{"formula": "the gas-phase ion-pair formation e⁻ + AlH2(CF3) → AlH2⁺ + CF3⁻ + e⁻", "xc": "PBE0-D3(BJ)//ωB97X-D3(BJ)", "remark": "not checked against measurements", "thermodynamic threshold energy at 0 K [eV]": 8.87}
{"formula": "the gas-phase dissociative electron attachment e⁻ + AlMe(OH) → Al(OH) + CH3⁻", "xc": "r2SCAN-D4//ωB97X-D3(BJ)", "remark": "not checked against measurements", "thermodynamic threshold energy at 0 K [eV]": 1.66}
{"formula": "gas-phase dissociative electron attachment e⁻ + InMeF2 → InMeF + F⁻", "xc": "r2SCAN-D4//ωB97X-D3(BJ)", "remark": "not checked against measurements", "thermodynamic threshold energy at 0 K [eV]": 1.41}
{"formula": "the gas-phase dissociative ionization e⁻ + GaCl2(OCH2CF3) → GaCl(OCH2CF3)⁺ (rearranged) + Cl + 2 e⁻", "xc": "PBE0-D3(BJ)//ωB97X-D3(BJ)", "remark": "not checked against measurements", "thermodynamic threshold energy at 0 K [eV]": 11.76}
{"formula": "gas-phase electron-impact dissociative ionization RuBr2(CO) + e⁻ → Br⁺ + RuBr(CO) + 2e⁻", "xc": "CCSD(T)//ωB97X-D3(BJ)", "remark": "not checked against measurements; a ground state's spin is unsure", "thermodynamic threshold energy at 0 K [eV]": 14.52}
{"formula": "the gas-phase dissociative ionization e⁻ + ReO(NH2) → Re(NH2)⁺ + O + 2 e⁻", "xc": "CCSD(T)//ωB97X-D3(BJ)", "remark": "not checked against measurements; a large triples correction", "thermodynamic threshold energy at 0 K [eV]": 13.96}
{"formula": "gas-phase electron-impact dissociative ionization NbF5(PH3) + e⁻ → F⁺ + NbF4(PH3) + 2e⁻", "xc": "ωB97M-V//ωB97X-D3(BJ)", "remark": "not checked against measurements", "thermodynamic threshold energy at 0 K [eV]": 22.66}
{"formula": "dipolar dissociation (DD) channel e⁻ + SbHF2 → F⁻ + [SbHF]⁺ + e⁻ (gas phase)", "xc": "CCSD(T)//ωB97X-D3(BJ)", "remark": "not checked against measurements", "thermodynamic threshold energy at 0 K [eV]": 9.98}
{"formula": "F-loss channel forming HfF2Cl⁻ in DEA to gaseous HfF3Cl", "xc": "ωB97M-V//ωB97X-D3(BJ)", "remark": "not checked against measurements", "thermodynamic threshold energy at 0 K [eV]": 5.62}
{"formula": "dipolar dissociation (DD) channel e⁻ + SiOFBr → O⁻ + [SiFBr]⁺ + e⁻ (gas phase)", "xc": "CCSD(T)//ωB97X-D3(BJ)", "remark": "not checked against measurements", "thermodynamic threshold energy at 0 K [eV]": 13.88}
{"formula": "gas-phase ion-pair formation e⁻ + 4-FC6H4NH2 → C6H6N⁺ (SMILES Nc1cc[c]cc1) + F⁻ + e⁻", "case": "parent molecule: 4-fluoroaniline", "xc": "PBE0-D3(BJ)//ωB97X-D3(BJ)", "remark": "not checked against measurements", "thermodynamic threshold energy at 0 K [eV]": 9.64}
{"formula": "the gas-phase dissociative electron attachment e⁻ + SnMe3(OAc) → SnMe2(OAc) + CH3⁻", "xc": "r2SCAN-D4//ωB97X-D3(BJ)", "remark": "not checked against measurements", "thermodynamic threshold energy at 0 K [eV]": 2.79}
{"formula": "gas-phase negative ion formation via e⁻ + GaH3(AsH3) → GaH2(AsH3) + H⁻", "xc": "ωB97M-V//ωB97X-D3(BJ)", "remark": "not checked against measurements", "thermodynamic threshold energy at 0 K [eV]": 2.69}
{"formula": "gas-phase dissociative ionization e⁻ + Ni(CO)2(NCMe) → Ni(CO)2 + MeCN⁺ + 2 e⁻", "case": "NCMe: acetonitrile", "xc": "B2GP-PLYP-D3(BJ)//ωB97X-D3(BJ)", "remark": "not checked against measurements", "thermodynamic threshold energy at 0 K [eV]": 13.42}
{"formula": "O-loss channel forming CH3⁻ in DEA to gaseous OCH3", "case": "parent molecule: methoxy radical", "xc": "CCSD(T)//ωB97X-D3(BJ)", "remark": "not checked against measurements", "thermodynamic threshold energy at 0 K [eV]": 3.71}
{"formula": "gas-phase dissociative ionization e⁻ + guan → (CH3)2CHNCNCH(CH3)2⁺ + NMe2 + 2 e⁻", "case": "parent molecule: the neutral radical of the N,N'-diisopropyl-2-dimethylamidoguanidinato ligand", "xc": "B2GP-PLYP-D3(BJ)//ωB97X-D3(BJ)", "remark": "not checked against measurements", "thermodynamic threshold energy at 0 K [eV]": 8.94}
{"formula": "the gas-phase dissociative ionization e⁻ + HCOOMe → OCH3 + HCO⁺ + 2 e⁻", "case": "parent molecule: methyl formate", "xc": "PBE0-D3(BJ)//ωB97X-D3(BJ)", "thermodynamic threshold energy at 0 K [eV]": 12.54}
{"formula": "gas-phase electron-impact dissociative ionization CClBr + e⁻ → Br⁺ + CCl + 2e⁻", "xc": "B2GP-PLYP-D3(BJ)//ωB97X-D3(BJ)", "remark": "this method's mean absolute error is over its lab check's limit", "thermodynamic threshold energy at 0 K [eV]": 14.21}
{"formula": "the gas-phase dissociative ionization e⁻ + RhOCl → RhCl + O⁺ + 2 e⁻", "xc": "PBE0-D3(BJ)//ωB97X-D3(BJ)", "remark": "not checked against measurements", "thermodynamic threshold energy at 0 K [eV]": 17.55}
{"formula": "gas-phase electron-impact dissociative ionization CH2F + e⁻ → H⁺ + CHF + 2e⁻", "xc": "ωB97M-V//ωB97X-D3(BJ)", "remark": "not checked against measurements", "thermodynamic threshold energy at 0 K [eV]": 17.43}
{"formula": "the gas-phase ion-pair formation e⁻ + IrO2Cl2 → IrOCl2⁺ + O⁻ + e⁻", "xc": "PBE0-D3(BJ)//ωB97X-D3(BJ)", "remark": "not checked against measurements", "thermodynamic threshold energy at 0 K [eV]": 11.41}
{"formula": "the gas-phase dissociative ionization e⁻ + Rh(NMe2)2 → Rh(NMe2)⁺ + NMe2 + 2 e⁻", "xc": "B2GP-PLYP-D3(BJ)//ωB97X-D3(BJ)", "remark": "not checked against measurements; a ground state's spin is unsure", "thermodynamic threshold energy at 0 K [eV]": 9.66}
{"formula": "gas-phase negative ion formation via e⁻ + IrOCl4 → IrOCl3 + Cl⁻", "xc": "CCSD(T)//ωB97X-D3(BJ)", "remark": "not checked against measurements; some of this molecule's thresholds have a large triples correction", "thermodynamic threshold energy at 0 K [eV]": -2.20}
{"formula": "gas-phase dissociative ionization e⁻ + HfCl3(SMe) → HfCl3⁺ + SMe + 2 e⁻", "xc": "r2SCAN-D4//ωB97X-D3(BJ)", "remark": "not checked against measurements", "thermodynamic threshold energy at 0 K [eV]": 11.59}